First-principles data

Calculations on one impact of a neutral 50 eV Ar atom on bare α-quartz SiO2(0001), closed by siloxane bridges (incident along the normal, on a line that passes 1.66 Å from O at the top and 1.59 Å from O 0.2 Å below the top, slab at 0 K, depths below the host's highest atom, negative above it) with r²SCAN molecular dynamics (remark: the total energy wasn't well conserved; one trajectory, not a mean) yield an increase in potential energy at t = 28.4 fs of 7.14 eV, an increase in potential energy at t = 33.5 fs of 8.79 eV, an increase in potential energy at t = 44.2 fs of 20.54 eV, an increase in potential energy at t = 51.6 fs of 20.06 eV, an increase in potential energy at t = 177.1 fs of 21.37 eV and an increase in potential energy at t = 382.2 fs of 11.67 eV.
With r²SCAN ΔSCF on r²SCAN+rVV10 geometries, we obtain for a surface Hf atom (bonded to 5 F and 2 O, and to C of the adsorbate; 0.8 Å below the adsorbate-free surface's top heavy atom) beside intact adsorbed MgCp2 on F-terminated m-HfO2(-111) (18.3 F nm⁻²) (surface coverage 0.76 nm⁻²) (remark: its lab check passed, but had no case like this; the surface is metastable, as it has a lower form; partly dissociated, with a bond stretched by over 18%; a bond of the surface opens; less sure, as electrons probably drifted into a level that the hole pulls down; less sure for a transition metal in a compound) a Hf 4f7/2 binding energy shift relative to the substrate peak of 1.38 eV and a final-state term of ΔE_B(Hf 4f7/2) relative to the substrate peak of 0.05 eV.
With rev-vdW-DF2, we obtain for Rh(EtCp)(chd) adsorbed on Rh(111) precovered with 7.6 CO per nm² (1.57 nm² cell, chd: 1,3-cyclohexadiene) a Bader net charge Q_ads of 0.63 e, a Δφ on adsorption of -1.91 eV and a wavenumber of the stiffest harmonic adsorbate mode of 3128 1/cm.
With HSE06, we obtain for F incorporated on the O sublattice neighboring Zr incorporated on the Al sublattice in sapphire (aluminum(III) oxide) (charge +1, spin 1/2, about C1 symmetry, nucleus: Zr with 5 O at 1.99 to 2.16 Å and 1 F at 2.12 Å, part of the defect and with the most spin) (remark: hardly checked against measurements for such a metal; the orbital term is left out, and may be large; the isotropic part lacks core polarization) an anisotropic component (A∥ − A_iso)/2 of the ⁹¹Zr hyperfine tensor of 25.5 MHz.
Calculations on interstitial O in amorphous InGaZnO4 (at a site where it rests at charge 0 as a peroxide ion, with O bonded to Ga at 1.86 Å, Ga at 2.25 Å, and O bonded to Zn at 1.92 Å) with HSE06 (remark: a learned potential made the glass; not checked against measurements, and a related check on crystals missed; a single hole may be bound too weakly; one site in one model; includes a lasting rearrangement of the glass) yield a correlation energy U including structural relaxation of -0.17 eV.
Calculations on a Si-on-Hf antisite neighboring a Si-on-Hf antisite in hafnon (hafnium(IV) silicate) (in the q = -2 charge state) with r²SCAN yield a net Bader charge of one silicon atom located 0.7 Å from the centre of the defect of 3.09 e, a net Bader charge of one oxygen atom located 1.4 Å from the centre of the defect of -1.62 e, a net Bader charge of one oxygen atom located 1.5 Å from the centre of the defect of -1.61 e, a net Bader charge of one silicon atom located 2.1 Å from the centre of the defect of 1.83 e, a net Bader charge of one oxygen atom located 2.3 Å from the centre of the defect of -1.58 e and a net Bader charge of one oxygen atom located 2.4 Å from the centre of the defect of -1.61 e.
Calculations on one triplet O2 molecule in ZrO2 in the amorphous state (at one cell's bottleneck, in a ring of 5 Zr and 5 O atoms, centred 1.09 Å from the nearest atom of the undisturbed glass, closest contact O to O 2.15 Å) with r²SCAN on r²SCAN+rVV10 geometries (remark: not checked against measurements; a learned potential made the glass; bonds of the glass change; the search can miss sites where the gas takes an electron or reacts; for the intact gas, which may also react with the glass; the gas is partly an ion, which semilocal DFT favours; some of the gas's spin passes to the glass; one of the path's saddles is unconfirmed, so the barrier may be too low; a lower path may be missing) yield a permeation barrier (highest point on the lowest-barrier path through the glass, relative to the free gas) of 5.39 eV and a diffusion barrier (highest point on the lowest-barrier path through the glass, relative to the lowest-energy site) of 4.42 eV.
Calculations on the gas-phase abstraction Ti(CH3CH(CH3)O)4 + OH → Ti(CH3CH(CH2)O)(CH3CH(CH3)O)3 + H2O with ωB97X-D3(BJ) yield a S(TS) − S(separated reactants) at 298 K and 1 bar on the doublet spin surface of -153.1 J/(mol K) and a ZPVE term in the enthalpy barrier for the doublet channel with respect to infinitely separated reactants of -3.5 kJ/mol.
Calculations on the band of the symmetric Ge-H stretch of GeH2 bonded to Ge and Si (one mode per cell) at the reacting site after the step Ge2H6(g) → Ge2H5* + H* (at neighbouring atoms of two dimers in one row (bare Si and bare Si)) on bare Si(001)-2×1 (cell covering 2.4 square nanometres) with r²SCAN+rVV10 (remark: not checked against measurements; the product may have lower forms) yield an absolute IR intensity A per cell (E-field perpendicular to the surface) of 25 km/mol.
With r²SCAN+rVV10, we obtain for SiH2(NEt2)2 adsorbed on bare β-Ga2O3(010) (undissociated, 0.49 molecules/nm²) (remark: partly dissociated, with a bond stretched by over 18%; the surface is metastable, as it has a lower form; at best metastable, as a reacted form is lower in r2SCAN+rVV10) an E_def,surf of 1.64 eV, a deformation energy of the adsorbate of 3.25 eV, an adsorbate-surface interaction energy E_int at the adsorbed geometry of -7.96 eV and a change in nonlocal dispersion energy on adsorption of -0.85 eV.
Calculations on the reaction Ir(cod)(Cp)* → Ir(Cp)* + cod* on Ir(111) precovered with 5.6 NH per nm² (1.61 nm² cell, cod: 1,5-cyclooctadiene) with optB88-vdW//rev-vdW-DF2 (remark: the same calculation in rev-vdW-DF2 missed its lab check on clean surfaces' barriers; the layer has a lower arrangement that the search missed; the search may have missed a lower arrangement of the layer; DFT didn't follow the whole path; it binds differently on the clean surface; the clean surface's value is doubtful) yield a transition-state destabilization relative to the clean surface, both energies referenced to the gas (positive = less stable) of 0.45 eV.
Calculations on Ge on Si's site near Si on Ni's site in nickel disilicide (No. 225) with r²SCAN (remark: not checked against measurements; the real crystal may never be dilute in its defects) yield a formation energy relative to that of Ge on Ni's site of -0.70 eV.
With ωB97M-V/SMD//B3LYP-D4, we obtain for the neutral hydrolysis of the Si–H bond of SiGe in aqueous media (cluster model: SiH(GeH3)(OH)–H) (associative pathway in pure water, 3 extra explicit H2O) (remark: this method missed its lab check) a ΔG_RC relative to isolated reactants (T = 25 °C) of 16.2 kJ/mol, a Gibbs activation energy ΔG‡ of TS1 measured from the separate reactants (2 H transfers with formation of the Si-O bond, 25 °C) of 87.5 kJ/mol, a ΔG_IM relative to the sum of the isolated reactants (adduct intermediate, T = 25 °C) of 84.6 kJ/mol, a ΔG‡ of TS2 (Si–H scission with H transfer, 25 °C) measured from the separated reactants of 108.2 kJ/mol and a Gibbs free energy of the product complex relative to the separated reactants at 25 °C of -69.1 kJ/mol.
With rev-vdW-DF2, we obtain for SiH4* + Cl* → SiH3* + HCl* on Ru(0001) predosed to 5.9 Cl per nm² (1.02 nm² of surface per periodic cell) (remark: this method missed its lab check on clean surfaces' barriers) an E_a of the reverse step, with the products adsorbed apart as the reference of 1.00 eV.
With r²SCAN ΔSCF on r²SCAN+rVV10 geometries, we obtain for a surface In atom (bonded to 5 O, and to Cl of the adsorbate; 1.3 Å below the adsorbate-free surface's top heavy atom) beside reacted TaCl5 (split into Cl4Ta (on In and O) and Cl (on In)) on bare bixbyite In2O3(111) (coverage 0.56 per nm²) (remark: its lab check passed, but had no case like this; its calibration, in a metal, may not carry over; other products may be lower) an In 3d5/2 binding energy (referenced to the vacuum level of the adsorbate-free surface, calibrated to one measured line) of 449.90 eV.
With rev-vdW-DF2, we obtain for a single Ti adatom on clean TaC(100) (remark: the same calculation in r2SCAN+rVV10 missed its lab check on metal adatoms; functionals disagree on its spin) an E_b of the adatom relative to the free atom (negative = bound) of -3.978 eV.